DFT results

| Compound | Space group | System | Method | AMSET input high-frequency relative permittivity |
|---|---|---|---|---|
| tetragonal RaTe3 | P-421m | temperature: 600, bands: hse06, carriers: holes, doping: 19 | perturbation theory (r2SCAN) | 10.0 |